Simulation summary

Task: estimate the r²SCAN+D3(BJ) result for rhombohedral Sb$_4$Se$_3$ [R$\bar{3}$m, rhombohedral] (uniaxial strain ε = +2% along [1$\bar{1}$00]) (remark: without LO-TO splitting).
Answer: highest-frequency Γ mode without LO–TO splitting 197 cm⁻¹